With B2GP-PLYP-D3(BJ)//ωB97X-D3(BJ), we obtain for the gas-phase dissociative ionization e⁻ + SOBr → SO + Br⁺ + 2 e⁻ (remark: not checked against measurements) a thermodynamic threshold (T = 0 K) of 13.37 eV. With r2SCAN+rVV10, we obtain for a near-interface Si dangling bond with three N back-bonds at Si3N4 on both polar faces of GaN (5.1 Å into the amorphous Si3N4 from interface 2, the N face, (000-1), of GaN against Si3N4, total charge 0, reaction: Si• + HF → Si-F + H) (remark: one path at one site in one model; the start was held apart, and is no minimum; the path dips below its start; not checked against measurements) an IS energy referenced to the separated reactants, neutral dangling bond and gas-phase HF of -0.53 eV. With transition-state theory on HSE06-D3(BJ)//r2SCAN+rVV10, we obtain for the reaction N-H* + MoO2Cl2 → N-MoO2Cl* + HCl at a full inhibitor layer of methanesulfonic acid (bound by MeSO3H + NH2* → CH3SO3* + NH3; 3.4 per nm²) on a-Si3N4 slab terminated by NH2 (4.3 nm⁻²) and NH (4.3 nm⁻²) (at a gas pressure of 10 Pa, in a 1.16 nm² simulation cell) (remark: not checked against measurements; its edge-sharing tetrahedra may be unusually reactive; one patch of a glass that a learned potential made; the slab has a lower form; with estimated vibrations) an Arrhenius parameter E_a for the rate constant from the adsorbed state at 400 °C of 1.74 eV, a common logarithm of the forward reaction rate coefficient (per second, from the adsorbed state) at 400 °C of 0.2, a log10 of the back-reaction rate constant in s⁻¹ at 400 °C of 5.3 and a base-10 logarithm of the reactive sticking coefficient, 400 °C of -10.9. With rev-vdW-DF2, we obtain for the band of the torsion of OH bonded to Si (one mode per cell) at the reacting site after the step O-SiH3* + H2O → O-SiH2(OH)* + H2 (earlier: SiH3(NiPr2) binds at O-H and loses NiPr2 as HNiPr2) on Q³ α-cristobalite SiO2(101) surface (4.9 SiOH nm⁻²) (lateral cell size 1.6 nm²) (remark: such values missed their lab check in r2SCAN+rVV10; the product may have lower forms; less sure, as it couples to atoms that were held) a harmonic frequency ω of 604 cm^-1. With rev-vdW-DF2//r2SCAN+rVV10, we obtain for the ligand transfer F* + Hacac → acac* + HF, which hands acac to a top Ga atom (originally bonded to 3 F and 2 O) on fluorinated β-Ga2O3 (010) surface with an F coverage of 11.6 nm⁻² (lateral cell area of 1.37 nm²) (remark: r2SCAN+rVV10 missed its lab check on barriers; a lower path may exist; the saddle may be that of another motion; the surface is metastable, as it has a lower form) an activation energy from the adsorbed state of 0.97 eV, a transition-state energy vs. reactants at infinite separation of -0.73 eV, a barrier for the reverse step, starting from the adsorbed products of 0.49 eV and an overall activation barrier including product desorption (maximum energy increase from any state to a subsequent one) of 1.06 eV. With RPBE//rev-vdW-DF2, we obtain for the reaction Ru(EtCp)2* → Ru(cyclo[C(CHCH3)CHCHCHCH])(EtCp)* + H* on Ru(0001) precovered with 5.0 O per nm² (simulation cell of 1.59 nm² in the surface plane) (remark: the barrier may be too high, as the path starts above the reactants' lowest state; any barrier to entering the layer is left out) a transition-state energy relative to the gas-phase reactant of 1.65 eV. Calculations on LuRh3B2 [P6/mmm] (at the r2SCAN equilibrium geometry) with PBEsol yield a resistivity–mean free path product for transport along a, constant-λ approximation of 32.0 ×10⁻¹⁶ Ω m², a c-axis ρ₀λ figure of merit in the constant-mean-free-path approximation of 5.71 ×10⁻¹⁶ Ω m² and a ρ·λ (constant-MFP model, with ρ taken as 3/Tr σ) of 12.6 ×10⁻¹⁶ Ω m². Calculations on Rh(chd) adsorbed on Rh(211) (chd: 1,3-cyclohexadiene) with rev-vdW-DF2 yield a shortest adsorbate-surface Rh-Rh bond length of 2.55 Å, a shortest C–Rh bond length between adsorbate and surface of 2.13 Å, a longest intra-adsorbate Rh-C bond length of 2.19 Å and a max. C-C bond length (adsorbate) of 1.53 Å. With r2SCAN with HSE06 band edges, we obtain for Si on O's site in ZrO2 [Pca21] (on the 4a site with 3 Zr + 1 O neighbours at a mean 2.23 Å) (remark: such peaks were too low in GaN) a peak emission energy E_em for hole capture at charge +2 (if radiative) of 2.08 eV. Calculations on the gas-phase dissociative ionization e⁻ + HfI(NMe2) → HfI + NMe2⁺ + 2 e⁻ with CCSD(T)//ωB97X-D3(BJ) (remark: not checked against measurements; a ground state's spin is unsure; the ion is taken intact, though it has a lower isomer) yield a thermodynamic threshold (T = 0 K) of 13.19 eV. With PBEsol, we obtain for Cu on the Si site at the (112)[1-10] symmetric tilt grain boundary in C11b WSi2 (area per solute atom of 0.82 nm²) (remark: not checked against measurements) an E_seg at the most stable segregation site, relative to a substitutional site in bulk WSi2 (negative if bound) of -0.46 eV. With rev-vdW-DF2, we obtain for PF3 adsorbed on the Al/Ni-terminated NiAl(110) surface a shortest P–Ni bond length between adsorbate and surface of 2.08 Å and a longest intra-adsorbate F-P bond length of 1.59 Å.